DFT results

a collision-limit estimate on CCSD(T)//PBE0-D3(BJ) gives the gas-phase reaction Hf(NMe2)3(OH) → Hf(NMe2)3 + OH (remark: not checked against measurements) a log10 of an upper bound on the high-pressure rate constant in s⁻¹ (200 °C) of -44.6, a log10 of an upper bound on the high-pressure rate constant in s⁻¹ (300 °C) of -33.9 and a log10 of an upper bound on the high-pressure rate constant in s⁻¹ (400 °C) of -26.4.

LC-ωPBE-D3(BJ)/SMD//B3LYP-D4 gives the aqueous cleavage of the Ge-S bond of Ge(OH)3-SGeH3 (a cluster model of sulfur-passivated germanium) by HCl (3 further explicit waters, etchant at 1 mol/L, its parts already together, associative path) (remark: this method missed its lab check) a Gibbs energy barrier at 25 °C (largest rise from the reactants or any minimum reached first) of 74.6 kJ/mol and a log10 of the Eyring rate per bond in s⁻¹ (25 °C, 1 mol/L of preassociated etchant) of -0.3.

r²SCAN predicts that a pair made of hydrogen in an interstitial position and hydrogen in an interstitial position (Hᵢ–Hᵢ) in α-quartz silicon dioxide (charge 0, C2 symmetry, local vibrational mode: the only one, mainly a stretch of H-H) has a share of the mode's kinetic energy (on the other of the defect's two H) of 0.50, a share of the mode's kinetic energy (on one of the defect's two H) of 0.50 and an angle of the motion from the c axis (for the other of the defect's two H) of 89 degrees.

HSE06-D3(BJ)//r2SCAN+rVV10 predicts that the reaction Si-H* + MoCl5 → Si-Cl* + MoHCl4 (ligand's swap with surface hydrogen) on Si(100)-(2×1), with one H on each dimer atom (1.18 nm² cell) (remark: not checked against measurements) has an adsorption energy before reaction (negative if bound) of -1.00 eV, a reaction energy (from the separated reactants to the separated products) of -0.37 eV, a reaction energy (from the separated reactants to the adsorbed products, before desorption) of -0.95 eV and a desorption energy of the gaseous product of 0.58 eV.